Calculated properties

- thermal ALD of Ru on Ru(0001) from Ru(acac)2(CO)2, then (CH3)2NNH2, doses: 10 Pa for 2 s then 100 Pa for 10 s, with 5 s purges, acac: acetylacetonate: a mean-field microkinetic model on optB88-vdW//rev-vdW-DF2 (worse than guessing on published processes) (remark: this model missed its lab check; the model has no sink for the precursor's carbon, so any that stays limits growth; no growth of Ru, with solid C favoured; that may be false, as this functional puts deposition too far uphill) net Ru growth per cycle (100 °C) 0.00 atoms/nm², net Ru growth per cycle (200 °C) 0.00 atoms/nm²